Task: estimate the r2SCAN+rVV10 result for PbBi4Te7 [P-3m1, #164].
Answer: rms displacement along one axis at 0 K (Pb) 0.039 Å, rms displacement along one axis at 0 K (Bi) 0.038 Å and rms displacement along one axis at 0 K (Te) 0.041 Å

Q: What does r2SCAN+rVV10 give for Sc2TeSe2 [Immm, #71]?
A: The rms displacement along one axis at 0 K (Sc) is 0.049 Å, the rms displacement along one axis at 0 K (Te) is 0.045 Å and the rms displacement along one axis at 0 K (Se) is 0.042 Å.